Calculated properties

## orthorhombic Ge<sub>3</sub>Y [No. 63], +1% strain applied along the [010] axis
DFT (r2SCAN) results
lattice parameter a: 4.014 Å
cell parameter along the b axis: 21.32 Å
c lattice constant: 3.888 Å
mass density: 6.126 g/cc
average nearest-neighbor distance: 2.610 Å
minimum first-shell distance around Y: 2.969 Å

## rhombohedral Na<sub>2</sub>O<sub>8</sub>PbSe<sub>2</sub> [No. 166]
hybrid DFT (HSE06) results
calculated direct gap E<sub>g</sub>,dir: 5.701 eV

## Ga2Al2N3P [Cmm2]
MACE-MPA-0 (machine-learned potential) results
Hill-averaged shear modulus G<sub>H</sub>: 63.07 GPa
Hill Young's modulus E<sub>H</sub>: 161.4 GPa
Poisson's ratio (Voigt–Reuss–Hill average): 0.280
empirically estimated Vickers hardness: 9.524 GPa
polycrystalline longitudinal sound velocity: 7.012 km s⁻¹
transverse acoustic velocity v<sub>T</sub> in polycrystalline form: 3.877 km s⁻¹

## hexagonal C<sub>3</sub>TaTiW [No. 174]
DFT (r2SCAN) results
formation energy from the elements: -0.21 eV/atom

## cubic CsRbSe [No. 216]
DFT (LDA) results
formation energy from the elements: -1.26 eV/atom

## B1 lead monosulfide, ε = +3% along [110], all other strain components zero
r2SCAN+rVV10 results
energy difference ΔE with respect to the unstrained lattice: 7.112 meV per atom
uniaxial stress (+ tensile, − compressive): 2.827 GPa

## monoclinic Cd<sub>2</sub>MgPbSSe<sub>3</sub> [No. 6]
DFT (PBEsol) results
average volume per atom: 27.7 Å^3/atom

## tetragonal AlBGa<sub>2</sub>P<sub>4</sub> [No. 111]
PET-OMat-S (machine-learned potential) results
average volume per atom: 18.3 Å^3/atom

## tetragonal Ag<sub>2</sub>CdS<sub>4</sub>Zr [No. 121]
DFT (r2SCAN) results
average volume per atom: 24.6 Å^3/atom

## rhombohedral AgAlTe<sub>2</sub> (silver aluminum ditelluride) [No. 166]
DFT (r2SCAN) results
formation energy from the elements: -0.26 eV/atom

## cubic AlTe (aluminium monotelluride) [No. 225]
DFT (r2SCAN) results
mass density: 5.143 g/cc
average nearest-neighbor distance: 2.922 Å
lattice parameter a: 5.844 Å
avg. NN distance at the Al site (6 neighbors): 2.922 Å

## Ti5WC3 [P3m1]
DFT (LDA) results
remark: doubtful: it includes the strain energy of another functional's geometry
formation energy from the elements: -0.62 eV/atom